DFT results

compound & space group & system & theory & remark & result \\
\hline
In$_{2}$AsSb & R3m & (11-20) surface, 11.2 Å thick & DFT (PBEsol) & - & average distance from each atom to its closest neighbor 2.693 angstrom; slab thickness between the outermost nuclei 9.862 angstrom; shortest interatomic contact 2.605 angstrom \\
rhombohedral AlInGa₂S₆ & R3, rhombohedral & - & DFT (PBEsol) & doubtful & average distance from each atom to its closest neighbor 2.412 angstrom \\
PdAg$_{3}$ & I4/mmm & (100) surface, 6.2 Å thick & DFT (PBE) & - & average distance from each atom to its closest neighbor 2.839 angstrom; slab thickness between the outermost nuclei 4.111 angstrom; shortest interatomic contact 2.813 angstrom \\
MoSiC$_{2}$ & P6$_{3}$mc & (11-20) surface, 6.2 Å thick & DFT (PBE) & - & average distance from each atom to its closest neighbor 1.875 angstrom; slab thickness between the outermost nuclei 4.971 angstrom; shortest interatomic contact 1.797 angstrom \\
WMo & - & (001) film, about 9 Å thick ({110} on the underlying cubic axes), with Ru for the outermost Mo & DFT (PBE) & - & average distance from each atom to its closest neighbor 2.631 angstrom; z$_{max}$ − z$_{min}$ of the atomic positions 6.589 angstrom; shortest interatomic distance between a substituted site and the remainder of the film 2.606 angstrom \\
Sn$_{2}$S$_{3}$Se & Cm & ultrathin sheet, 1L & r²SCAN+D3(BJ) & - & average distance from each atom to its closest neighbor 2.592 angstrom; z$_{max}$ − z$_{min}$ of the atomic positions 3.075 angstrom; a-axis lattice constant 3.700 angstrom; b-axis lattice constant 6.398 angstrom \\
TaWC & P3m1 & (11-20) surface, 4.6 Å film & DFT (PBEsol) & - & average distance from each atom to its closest neighbor 2.075 angstrom; slab thickness between the outermost nuclei 3.078 angstrom; shortest interatomic contact 2.039 angstrom \\
Sn2GeSeTe2 & P3m1 & (11-20) surface, 4.3 Å film & DFT (PBE) & - & average distance from each atom to its closest neighbor 2.791 angstrom; slab thickness between the outermost nuclei 2.110 angstrom; shortest interatomic contact 2.580 angstrom \\
Ru & - & thin film exposing the (0001) face, ca. 13 Å thick, outermost ruthenium exchanged for platinum & DFT (PBEsol) & - & average distance from each atom to its closest neighbor 2.623 angstrom; z$_{max}$ − z$_{min}$ of the atomic positions 10.76 angstrom; shortest interatomic distance between a substituted site and the remainder of the film 2.731 angstrom \\
InGaSe$_{2}$ & P-3m1 & ultrathin sheet, 2 ML & PBE+D3(BJ) & - & average distance from each atom to its closest neighbor 2.571 angstrom; z$_{max}$ − z$_{min}$ of the atomic positions 13.37 angstrom; mean layer spacing 8.131 angstrom \\
B19 TiPt & Pmma & (001) surface, 14.5 Å film & DFT (PBEsol) & - & average distance from each atom to its closest neighbor 2.694 angstrom; slab thickness between the outermost nuclei 12.36 angstrom; shortest interatomic contact 2.662 angstrom \\
RuNiGe$_{2}$ & P2$_{1}$/m & (001) surface, 6.3 Å thick & DFT (PBEsol) & - & average distance from each atom to its closest neighbor 2.358 angstrom; slab thickness between the outermost nuclei 5.373 angstrom; shortest interatomic contact 2.336 angstrom \\
SnSiO$_{4}$ & Pmn2$_{1}$ & (100) surface, 7.4 Å thick & DFT (r2SCAN) & - & average distance from each atom to its closest neighbor 1.816 angstrom; slab thickness between the outermost nuclei 6.636 angstrom; shortest interatomic contact 1.625 angstrom \\
TiCuAl$_{2}$ & Pmn2$_{1}$ & (100) surface, 6.2 Å thick & DFT (PBEsol) & - & average distance from each atom to its closest neighbor 2.560 angstrom; slab thickness between the outermost nuclei 4.498 angstrom; shortest interatomic contact 2.423 angstrom \\
Al$_{2}$PSb & P3m1 & (11-20) surface, 6.1 Å thick & DFT (PBEsol) & - & average distance from each atom to its closest neighbor 2.418 angstrom; slab thickness between the outermost nuclei 4.904 angstrom; shortest interatomic contact 2.317 angstrom \\
Pt$_{2}$SSe$_{3}$ & Pm & ultrathin sheet, 2 ML & r²SCAN+D3(BJ) & - & average distance from each atom to its closest neighbor 2.453 angstrom; z$_{max}$ − z$_{min}$ of the atomic positions 8.083 angstrom; mean layer spacing 5.372 angstrom \\
anatase HfO$_{2}$ & - & (110) surface, 5.6 Å thick & DFT (PBEsol) & - & average distance from each atom to its closest neighbor 1.947 angstrom; slab thickness between the outermost nuclei 4.563 angstrom; shortest interatomic contact 1.927 angstrom \\
3R-MoTe$_{2}$ & - & ultrathin sheet, 3 ML & r²SCAN+rVV10 & - & average distance from each atom to its closest neighbor 2.720 angstrom; z$_{max}$ − z$_{min}$ of the atomic positions 17.85 angstrom; mean layer spacing 7.134 angstrom \\
3R-NbSe2 & R3m & sheet, 2 layers & PBE+D3(BJ) & - & average distance from each atom to its closest neighbor 2.594 angstrom; z$_{max}$ − z$_{min}$ of the atomic positions 9.620 angstrom; mean layer spacing 6.247 angstrom \\
Fe & - & thin film exposing the (111) face, ca. 10 Å thick, outermost iron exchanged for ruthenium & DFT (PBEsol) & doubtful & average distance from each atom to its closest neighbor 2.406 angstrom; z$_{max}$ − z$_{min}$ of the atomic positions 8.142 angstrom; shortest interatomic distance between a substituted site and the remainder of the film 2.507 angstrom \\
Co2GeSi & P21 & (001) surface, 9.0 Å film & DFT (PBEsol) & - & average distance from each atom to its closest neighbor 2.274 angstrom; slab thickness between the outermost nuclei 8.272 angstrom; shortest interatomic contact 2.200 angstrom \\
CoCuGeSi & Pmc2$_{1}$ & (010) surface, 5.7 Å thick & DFT (PBEsol) & - & average distance from each atom to its closest neighbor 2.311 angstrom; slab thickness between the outermost nuclei 4.430 angstrom; shortest interatomic contact 2.282 angstrom \\
PdNi & P-3m1 & (10-10) surface, 4.6 Å thick & DFT (PBEsol) & - & average distance from each atom to its closest neighbor 2.445 angstrom; slab thickness between the outermost nuclei 3.151 angstrom; shortest interatomic contact 2.373 angstrom \\
L11 PtCu & R-3m & (11-20) surface, 6.8 Å film & DFT (PBEsol) & - & average distance from each atom to its closest neighbor 2.555 angstrom; slab thickness between the outermost nuclei 5.183 angstrom; shortest interatomic contact 2.536 angstrom \\